Calculated properties

When BaP$_{2}$N$_{4}$ (No. 162) is calculated with an estimate of Eu²⁺'s light (r2SCAN+U ΔSCF and a learned potential's force constants, scaled to measurement), the estimated Eu²⁺ 5d–4f emission energy is 2.91 eV.

We ran r2SCAN+U on CrSb$_{3}$O$_{6}$ (No. 46) and found that its computed E$_{g}$ (direct) is 2.04 eV.

When BiRhS (No. 198) is calculated with r2SCAN+D4, the density ρ is 9.78 g/cm3 and the energy above the convex hull of competing phases is -75 meV atom⁻¹. Experimentally, it has a density of 9.88 g/cm³ (pyrite-type derivative, 298 K, X-ray density).

When NaBa2Cd2Bi4 (Cmce) is calculated with r2SCAN+rVV10, the formation enthalpy is -0.63 eV per atom.

We ran r²SCAN on Fe$_{2}$GaB$_{2}$ (No. 65) and found that its magnetic moment is 0.61 μB/atom.

When Cr$_{3}$O$_{8}$ (No. 2) (metal: Li, role: cathode, start: crystal) is calculated with r2SCAN+U, the lithium storage capacity with a lower cutoff voltage of 1.5 V is 661 mAh/g and the ΔV/V$_{0}$ after Li uptake to a lower cutoff of 1.5 V is 1 %.

When Y$_{2}$MgAl$_{3}$ (No. 166) is calculated with PBEsol, the magnetic moment is 0.00 μB/atom.

When Y$_{4}$Cu$_{7}$Be$_{2}$Si$_{7}$ (No. 25) is calculated with PBE, the shear modulus is 70 GPa and the Young's modulus E is 174 GPa.

We ran r2SCAN+U on MnCrO$_{4}$ (No. 63) and found that its largest atom-resolved magnetic moment is 4.06 μB, its magnetization is 0.77 T and its lowest energy among non-FM spin configurations, referenced to FM is 2 meV per magnetic atom. Experiment gives Mn0.5Cr0.5O2 (alloy, orthorhombically distorted rutile, CaCl2 type, Pnnm) a saturation moment per atom of 0.107 μB.

We ran r2SCAN+U on Al2V3O6 (C2/m) and found that its density ρ is 4.75 g/cm3 and its energy above the convex hull of competing phases is 118 meV atom⁻¹.

We ran HSE06 on Pb$_{2}$ZnF$_{6}$ (No. 139) and found that its formation enthalpy is -2.39 eV per atom.

When HP-KB$_{3}$O$_{5}$ is calculated with r2SCAN+rVV10, the formation enthalpy is -2.62 eV per atom. In experiments on K2B6O10 (phase not stated), the formation enthalpy is -1107.4 kcal/mol (polycrystal, 298 K, solution calorimetry).

We ran r²SCAN on ZrTaIr$_{6}$B$_{2}$ (No. 225) and found that its magnetic moment is 0.04 μB/atom.

When Cr(NH$_{3}$)$_{2}$F$_{3}$ (No. 12) is calculated with r2SCAN+rVV10, the density ρ is 2.45 g/cm3, the energy above the convex hull of competing phases is 2 meV atom⁻¹ and the E$_{coh}$ is 3.87 eV per atom.

When Zn$_{3}$Ga$_{2}$Te$_{2}$O$_{12}$ (No. 5) is calculated with PBE, the cell volume per atom is 12.4 Å^3/atom.

We ran r2SCAN+rVV10 on Mn$_{3}$(NH$_{3}$)Se$_{3}$ (No. 11) and found that its cell volume per atom is 17.9 Å^3/atom.